DFT results

At the PBEsol on r2SCAN geometries level, a vacancy of W in amorphous W39Si23N38 (mean over sites) (remark: not checked against measurements; a learned potential made the glass; sites were chosen for an easy hop of the host's atom) shows an Em (adjacent W atom into the vacancy) of 1.43 eV.